Formula; Space group; Theory; Remark; Electron effective mass [mₑ]
AsFe2PTe2; P-1; r²SCAN+rVV10; doubtful; 1.09
AsMgPSn; I212121; WC; -; 0.08
Pb4SSe2Te; R3m; optB88-vdW; doubtful; 0.13
yttrium aluminum indium chloride Y2AlInCl8; P-1; rVV10; doubtful; 0.95
MgLaNS; P4/mmm; DFT-r2SCAN; -; 0.33
thallium strontium bromide TlSrBr3; R3c; DFT-r2SCAN; -; 1.11
CaMg2N2O8; P-3; optPBE-vdW; -; 0.55
Cs2SeF2Br3Cl; Fmm2; rMS-RPBEl; -; 1.37